First-principles data

DFT (r2SCAN) gives HfZrCuSi4 in Cmcm a lattice parameter along the a axis of 3.675 Å, a b of 32.77 Å, a unit-cell parameter c of 3.662 Å, a calculated density of 6.711 g cm⁻³, an average nearest-neighbor distance ⟨dNN⟩ of 2.542 Å and a shortest interatomic contact of 2.377 Å.
DFT (r2SCAN) gives Au4AgIn in C2/m a lattice parameter along the a axis of 5.080 Å, a b of 8.842 Å, a unit-cell parameter c of 5.101 Å, a calculated density of 15.44 g cm⁻³, an average nearest-neighbor distance ⟨dNN⟩ of 2.930 Å and a mean interatomic distance between indium and its 12 nearest neighbouring atoms of 2.947 Å.
DFT (r2SCAN) predicts that Sr2Pd2Zn3 in C2/m has a lattice parameter along the a axis of 10.99 Å, a b of 4.121 Å and a unit-cell parameter c of 7.553 Å.
DFT (r2SCAN) gives Ba4Sr5Ir in I4/mmm a lattice parameter along the a axis of 13.33 Å and a unit-cell parameter c of 6.113 Å.
DFT (r2SCAN) predicts that Cu2HgBr3I in P1 has a lattice parameter along the a axis of 5.968 Å, a b of 5.969 Å and a unit-cell parameter c of 7.013 Å.
hybrid DFT (HSE06) predicts that a Hg-for-Li substitution (Hg_Li) (next to 6 Cl) in Li4Cl3Br in Pm-3m (on 1 of 16 sublattice sites) has a lattice parameter along the a axis of 5.303 Å, an average distance from the dopant site to its 6 nearest neighbors of 2.888 Å and a per-atom volume change ΔV/V0 of 5.325 %.
hybrid DFT (HSE06) gives LuTlPo2 in R-3m a lattice parameter along the a axis of 4.497 Å, a unit-cell parameter c of 24.86 Å, a calculated density of 9.124 g cm⁻³, an average nearest-neighbor distance ⟨dNN⟩ of 3.236 Å and a shortest interatomic contact of 3.142 Å.
DFT (r2SCAN) gives Mg2Zn3Se3Te2 in Cm a lattice parameter along the a axis of 14.01 Å, a b of 4.211 Å and a unit-cell parameter c of 10.37 Å.
DFT (r2SCAN) predicts that an As-for-Sb substitution (As_Sb) in In3AlP2Sb2 in Cmm2 (on 1 of 8 sublattice sites) has a lattice parameter along the a axis of 8.574 Å, a b of 8.644 Å, a unit-cell parameter c of 6.106 Å, an average distance from the dopant site to its 4 nearest neighbors of 2.601 Å and a per-atom volume change ΔV/V0 of -1.424 %.
DFT (r2SCAN) gives N substituting for O in HfGeO4 in C2/c (1 in 16) a lattice parameter along the a axis of 6.862 Å, a b of 10.50 Å, a unit-cell parameter c of 4.859 Å, an average distance from the dopant site to its nearest neighbor of 1.821 Å and a per-atom volume change ΔV/V0 of 0.904 %.
DFT (r2SCAN) gives a Sb-for-Bi substitution (Sb_Bi) in La4GeBiTe2 in P2/m (on 1 of 4 sublattice sites) a lattice parameter along the a axis of 7.968 Å, a b of 4.574 Å, a unit-cell parameter c of 7.965 Å, an average distance from the dopant site to its 6 nearest neighbors of 3.209 Å and a per-atom volume change ΔV/V0 of -0.320 %.
DFT (r2SCAN) predicts that Cs2SrMnBr6 in P-3m1 has a lattice parameter along the a axis of 7.837 Å and a unit-cell parameter c of 7.259 Å.